Simulation summary

Al<sub>0.6875</sub>Ga<sub>0.3125</sub>N/In<sub>0.1875</sub>Al<sub>0.8125</sub>N heterojunction on a (0001) GaN substrate by HSE06 with spin–orbit coupling (remark: the electron barrier from the first layer into the second missed its lab check) → theoretical E<sub>g</sub>(In<sub>0.1875</sub>Al<sub>0.8125</sub>N) 3.908 eV